DFT results

compound  system  theory  remark  result
a shorted capacitor of wurtzite Al0.67Sc0.33N (0001) between Al(111) electrodes  8 cation planes thick, ordered alloy with zigzag chains of the rarer cation, fcc Al strained to fit the film, abrupt single-domain model, polarized from bottom to top, with one N moved from the film's outermost layer into the electrode at the bottom interface, one per 55 Å², neutral cell  r²SCAN+rVV10  not checked against measurements; an electrode reconstructed  energy to remove that N from the film and insert it into the electrode 1.77 eV; defect-to-bottom-electrode electron transfer (Bader, electrode atoms only) -1.69; number of electrons donated by the defect to the top electrode's own atoms (Bader analysis) 0.04; Bader charge of the displaced N -2.45 e; depth of the moved N beyond the electrode's first metal plane 0.55 angstrom
baddeleyite (O2Zr)  As substituting for Zr (As_Zr), net spin 0 μB at charge +1 and 1 μB at charge 0  HISS  one charge is never the lowest (negative U); one vibration describes it poorly; the carrier changes its orbital on the way; from an extrapolated curve; such barriers missed their lab check, and real ones can be far lower  electron capture barrier E_b (classical, CCD, initial charge state q = +1) 0.01 eV
corundum (Al2O3)  N–Zr complex (N_O–Zr_Al), charge 0  r2SCAN  such values missed their lab check, which had only other elements  initial-state Al 2p BE shift vs. pristine bulk (one atom, 2.2 Å from defect center) -0.30 eV; initial-state Al 2p BE shift vs. pristine bulk (one atom, 2.4 Å from defect center) -0.41 eV; initial-state Al 2p BE shift vs. pristine bulk (one atom, 2.6 Å from defect center) -0.37 eV
AlI adsorbed on Al-terminated Ni2Al3(10-11)  -  optB88-vdW//rev-vdW-DF2  the same calculation in rev-vdW-DF2 missed its lab check  energy of adsorption (negative = exothermic) -2.31 eV; ΔE_f (vs. Al(s), HI(g), H2(g)) -1.99 eV
a-Ga-Zn-O (cation ratio Ga:Zn = 2:1)  O atom (bonded to 3 Ga at 1.89 to 1.97 Å), defect-free, quenched sample 5  LAK on r²SCAN geometries  such values missed their lab check; a learned potential made the glass  nuclear quadrupole coupling constant C_Q of ¹⁷O 5.74 MHz
dissociation of BHN(C(CH3)(NCH3))(CH3)* into BN(C(CH3)(NCH3))(CH3)* and H* on Ru(10-11)  -  RPBE//rev-vdW-DF2  -  E_TS − E_IS, with the adsorbed reactant as initial state 0.07 eV
amorphous InGaZnO_x (In/Ga/Zn molar ratio 5/1/6)  O atom (bonded to 3 In and 1 Zn at 1.96 to 2.22 Å), defect-free, quenched sample 7  r²SCAN with semicore states  such values missed their lab check; a learned potential made the glass  nuclear quadrupole coupling constant C_Q of ¹⁷O 3.50 MHz
a-In-Zn-O (cation ratio In:Zn = 1:5)  Zn atom (bonded to 4 O; 3.70 Å from the defect) at an O vacancy holding one H (charge -1; as H on metal; the missing O was bonded to 2 In and 2 Zn; nearest metals Zn at 1.8 Å, Zn at 2.0 Å, In at 2.3 Å, In at 2.7 Å and Zn at 3.4 Å)  HSE06 on r²SCAN geometries  such values missed their lab check; a learned potential made the glass; it may ionize in a larger cell; metals trap two of the electrons, and in HSE06 such forms are almost never as stable as charge +1; the sign means little, as η is near 1  QCC C_Q for Zn-67 -21.0 MHz